Calculated properties

the Er$_3$Ru$_2$GaGe$_2$(010) surface (Cmcm, orthorhombic) was studied in RPBE (remark: on (010), nearest to Er), where its E$_{ads}$(dissociated N$_2$, adjacent fragments, RPBE) equals -2.20 eV.
Within RPBE, the Li$_4$CaZn(110) surface (Cmmm, orthorhombic) (remark: on the LiCa side of (110), next to Ca, Li and Zn) is found to have an E$_{ads}$(dissociated N$_2$, adjacent fragments, RPBE) of -1.67 eV.
Within RPBE, the Th$_2$Co$_2$In(001) surface (Immm, orthorhombic) (remark: on (001), next to Co, In and Th) is found to have an E$_{ads}$(dissociated N$_2$, adjacent fragments, RPBE) of -2.37 eV.